the study of doping limits (r2SCAN, against HSE06's band edges) gives LiGe3SbTe5 [P1, triclinic] a lowest Fermi level attainable by p-type doping, referenced to the VBM of 0.08 eV and an upper limit of the Fermi level under n-type doping, measured down from the CBM of 0.47 eV.
the study of doping limits (r2SCAN+rVV10, against HSE06's band edges) gives ZnAlAsS [Pmn21] a lowest Fermi level attainable by p-type doping, referenced to the VBM of 0.30 eV, an upper limit of the Fermi level under n-type doping, measured down from the CBM of 0.94 eV and a min(n-type doping limit below CBM, p-type doping limit above VBM) of 0.30 eV.
the study of doping limits (r2SCAN, against HSE06's band edges) gives zinc-blende ZnS a lowest Fermi level attainable by p-type doping, referenced to the VBM of -0.36 eV, an upper limit of the Fermi level under n-type doping, measured down from the CBM of 0.11 eV and a min(n-type doping limit below CBM, p-type doping limit above VBM) of -0.36 eV.
the study of doping limits (r2SCAN, against HSE06's band edges) predicts that Ti3GeO8 [P2/m, monoclinic] has a lowest Fermi level attainable by p-type doping, referenced to the VBM of 1.25 eV and an upper limit of the Fermi level under n-type doping, measured down from the CBM of -0.16 eV.